Calculated properties

Compound & Case & Theory & Remark & Result \\
\hline
the reaction Ru(Me-amd)2(CO)2* → Ru(Me-amd)2(CO)* + CO* on Ru(0001) precovered with 23.9 B per nm² & 1.59 nm² cell, Me-amd: N,N'-dimethylacetamidinate & RPBE//rev-vdW-DF2 & the barrier may be too high, as the path starts above the reactants' lowest state; the surface itself rearranges; the search may have missed a lower arrangement of the layer & saddle-point energy with respect to the gaseous reactant 3.09 eV \\
Mo–N(CH$_3$)$_2$ bond scission step Mo((CH$_3$)$_3$CN)2(N(CH$_3$)$_2$)2* → Mo((CH$_3$)$_3$CN)2(N(CH$_3$)$_2$)* + N(CH$_3$)$_2$* on an Mo(321) surface carrying 7.8 O atoms nm⁻² & simulation cell of 1.67 nm² in the surface plane & optB88-vdW//rev-vdW-DF2 & the same calculation in rev-vdW-DF2 missed its lab check on clean surfaces' barriers; the layer rearranges into a higher form than its reference, and a lower one may exist & saddle-point energy with respect to the gaseous reactant -2.38 eV; ΔE$_{TS}$ relative to the clean surface (gas-phase reference for both) 2.00 eV \\